Computed values

According to RPBE, Al₅W [P6₃22, #182] (remark: not checked against measurements) has an electron-phonon coupling constant λ of 0.171, a transport electron-phonon coupling constant λ_tr (along a) of 0.166, a transport electron-phonon coupling constant λ_tr (along c) of 0.185 and a logarithmic average phonon energy ω_log of 24.0 meV.
As measured, Re (P63/mmc) has an electron–phonon coupling constant of 0.46 (by McMillan's formula). At the RPBE level, hexagonal close-packed Re (remark: not checked against measurements; the phonons aren't converged; the lattice has imaginary phonons at 295 K in one or more functionals) shows an electron-phonon coupling constant λ of 0.725, a transport electron-phonon coupling constant λ_tr (along a) of 0.659, a transport electron-phonon coupling constant λ_tr (along c) of 0.767 and a logarithmic average phonon energy ω_log of 14.2 meV.